First-principles data

According to DFT-r2SCAN, BaMg2V2O8 (I41/acd) has a mean on site force constant (Ba) of 101 N/m, a mean on site force constant (Mg) of 152 N/m, a mean on site force constant (V) of 806 N/m and a mean on site force constant (O) of 242 N/m.
According to r²SCAN+U, PrMnGeO5 (P-1) has a mean on site force constant (Pr) of 199 N/m, a mean on site force constant (Mn) of 308 N/m, a mean on site force constant (Ge) of 580 N/m and a mean on site force constant (O) of 227 N/m.